DFT results

C5H3CdN5O2 in P21/c
functional: r²SCAN+rVV10
energy above the convex hull: 284 meV per atom
cohesive energy of the solid: 4.94 eV per atom
crystal density: 2.50 g/cc

CsRbGeSe<sub>2</sub>S in C2/m
functional: r²SCAN+rVV10
principal EFG component V<sub>zz</sub> at the S site: -14.6 ×10²¹ V/m²
η<sub>Q</sub>(S): 0.52
absolute value of the nuclear quadrupole coupling constant of sulfur: 24.5 MHz
highest S NQR frequency: 12.8 MHz

CsAsCl<sub>6</sub> in C2/c
functional: r²SCAN+rVV10
electron effective mass perpendicular to the bc plane: 1.2 mₑ
b-axis electron effective mass: 2.9 mₑ
effective mass of electrons along the crystallographic c axis: 3.7 mₑ

CaScHf<sub>2</sub>N<sub>4</sub> in Imma
functional: hybrid DFT (HSE06)
theoretical energy gap: 0.0 eV

Ag4S2F3 in C2/c
functional: DFT (r2SCAN)
theoretical energy gap: 0.0 eV

CsLa<sub>2</sub>CuSeS<sub>3</sub> in Cmcm
functional: r²SCAN+SOC
spin splitting ΔE<sub>VB</sub>: 0.00 meV
spin-splitting parameter α of the valence band: 0.00 eV Å
spin-splitting energy ΔE (CB): 0.00 meV
spin-splitting parameter α of the conduction band: 0.00 eV Å

AcCoSbO<sub>6</sub> in C2
functional: hybrid DFT (HSE06)
theoretical minimum direct band gap: 3.13 eV
theoretical band gap in the presence of spin-orbit coupling: 3.12 eV

Sc6Al2CO in Fm-3m
functional: DFT (r2SCAN)
B<sub>0</sub>: 107 GPa

KCrMo2O8 in P-3m1
functional: r²SCAN+U
valence-band separation E<sub>v1</sub> − E<sub>v2</sub> within the VBM spin channel: 0.05 eV

Lu<sub>5</sub>Ni<sub>2</sub>In<sub>4</sub> in Pbam
functional: DFT (r2SCAN)
theoretical energy gap: 0.0 eV

antimony(III) fluoride (SbF<sub>3</sub>) in Ama2
functional: r²SCAN+rVV10
m*<sub>DOS</sub> (electrons): 1.7 mₑ
N<sub>C</sub> (300 K): 5.6e+19 per cm³
energy separation between the two lowest conduction bands: 1.38 eV
m<sub>h</sub>*: 2.7 mₑ
density-of-states mass m<sub>d</sub>* for holes: 3.8 mₑ
effective valence band density of states (300 K): 1.9e+20 per cm³

C<sub>8</sub>H<sub>2</sub>CdCl<sub>2</sub>O<sub>4</sub> in P2<sub>1</sub>/c
functional: r²SCAN+rVV10
elastic stiffness C46: 0.4 GPa

Sc<sub>2</sub>PtCuGa<sub>4</sub> in Amm2
functional: DFT (r2SCAN)
average Bader charge of Sc: 1.57 e
average Bader charge of Pt: -1.72 e
average Bader charge of Cu: -0.74 e
average Bader charge of Ga: -0.17 e

LaIr<sub>2</sub>Ge<sub>2</sub> in P4/nmm
functional: DFT (r2SCAN)
mean atomic volume: 19 Å^3/atom

Ca<sub>2</sub>IrPt<sub>3</sub>Ga<sub>4</sub> in P-4m2
functional: DFT (r2SCAN)
remark: metallic, and in good metals electrons carry most of the heat
Pugh's ratio B/G: 3.65
longitudinal sound velocity: 4.04 km/s
sound velocity v<sub>T</sub> (shear mode): 1.81 km/s
Debye sound velocity v<sub>D</sub>: 2.04 km/s
θ<sub>Debye</sub>: 230 K
lower limit of lattice thermal conductivity: 0.61 W m-1 K-1

ZnIn<sub>2</sub>CrF<sub>6</sub> in I4/mmm
functional: r²SCAN+U
saturation magnetisation μ_0M_s: 0.32 T

BaCaMg in I4mm
functional: DFT (r2SCAN)
unscreened Drude ħω_p: 2.98 eV
smallest eigenvalue of the unscreened plasma frequency tensor: 2.63 eV
lowest plasmon excitation energy: 8.25 eV
localised surface plasmon Q factor (−ε<sub>1</sub>/ε<sub>2</sub>) for 633 nm light: 0.91
opaque-surface solar absorptance α<sub>sol</sub>: 36 %
visible light transmittance of a 10 nm film: 51 %

CaAuIn in P6<sub>3</sub>/mmc
functional: DFT (r2SCAN)
theoretical band gap in the presence of spin-orbit coupling: 0.00 eV

Ba3LaBi2O9 in P-3m1
functional: DFT (r2SCAN)
real part of the dielectric constant at a wavelength of 633 nm: 4.7
ε<sub>2</sub> at 633 nm: 1.5

La<sub>2</sub>MnAlO<sub>6</sub> in P4/mmm
functional: r²SCAN+U
principal EFG component V<sub>zz</sub> at the La site: 0.34 ×10²¹ V/m²
η<sub>Q</sub>(La): 0.00
absolute value of the nuclear quadrupole coupling constant of lanthanum: 1.70 MHz
highest La NQR frequency: 0.364 MHz
principal EFG component V<sub>zz</sub> at the Al site: -1.27 ×10²¹ V/m²
η<sub>Q</sub>(Al): 0.00

RbRuTeO6 in P312
functional: r²SCAN shifted to the HSE06 gap
theoretical absorption onset relative to the band gap: 0.07 eV
threshold energy for direct absorption of 10 per micrometer: 2.92 eV
direct optical absorption coefficient α at λ = 589 nm: 0.00 per μm
theoretical maximum power conversion efficiency of a 0.5 μm thick solar cell from direct absorption: 13.3 %

Sc4RhInGa2 in R-3m
functional: DFT (r2SCAN)
E<sub>form</sub>: -0.7 eV per atom

Ag<sub>4</sub>AlF<sub>7</sub> in C2/m
functional: DFT (r2SCAN)
number of 4d electrons per silver atom in filled states: 9.9
mean energy of the filled silver 4d states measured from the valence band edge: -1.35 eV
number of 3p electrons per aluminum atom in filled states: 0.5
mean energy of the filled aluminum 3p states measured from the valence band edge: -6.18 eV
number of 2p electrons per fluorine atom in filled states: 5.7
mean energy of the filled fluorine 2p states measured from the valence band edge: -4.55 eV

praseodymium ruthenate pyrochlore
functional: DFT (r2SCAN)
B<sub>0</sub>: 197 GPa